First-principles data

[optB88-vdW] monoclinic NbWS4 (space group Cm, #8), isolated sheet, thickness 1 layer: formation energy = -1.09 eV/atom
[PBEsol] monoclinic Bi3SbSe2Te4 (space group Cm, #8): formation energy = -0.23 eV/atom
[rev-vdW-DF2] monoclinic Sn3Ge5S3Se5 (space group Pm, #6), isolated sheet, thickness 1 layer: formation energy = -0.30 eV/atom
[PBE] hexagonal LiAg (space group P63/mmc, #194): formation energy = -0.17 eV/atom
[r2SCAN] tetragonal LaNiBN (space group P4/nmm, #129) (remark: doubtful: it includes the strain energy of another functional's geometry): formation energy = -1.07 eV/atom
[revTPSS] Pb4S2SeTe (space group C2/m): formation energy = -0.51 eV/atom
[LDA] Cu2STe (space group P4mm), sheet, 1 layer (remark: doubtful: it includes the strain energy of another functional's geometry): formation energy = 0.05 eV/atom
[PBE] fluorite-type Al2Cu (space group Fm-3m, #225): formation energy = -0.18 eV/atom [experimental value: Al2Cu (I4/mcm): formation enthalpy -9.75 kcal/mol, or -0.141 eV/atom (298 K)]